DFT results

According to PBEsol on HSE06 geometries, F on O's site in HfO2 [Pca21] (charge 0, spin 1/2, on the O site with 3 Hf at a mean 2.10 Å, about C1 symmetry, nucleus: Hf with 6 O at 2.06 to 2.38 Å and 1 F at 2.19 Å, with the most spin) (remark: hardly checked against measurements for such a metal; this charge is never the stable one; the electron may be partly the host's own; the orbital term is left out, and may be large; the isotropic part lacks core polarization) has an isotropic hyperfine coupling constant of ¹⁷⁷Hf of 4.30 MHz and an axial part (A∥ − A_iso)/2 of the ¹⁷⁷Hf hyperfine tensor of 6.58 MHz.